DFT results

formula	symmetry	method	density [g/cm³]	mean distance to the nearest neighbour [Å]	lattice constant a [Å]	lattice constant b [Å]	lattice constant c [Å]	mean distance from the Nb site to its 6 nearest neighbours [Å]
NbW2MoSe8	Imm2	r2SCAN+D3(BJ)	7.901	2.538	3.343	25.81	5.789	2.567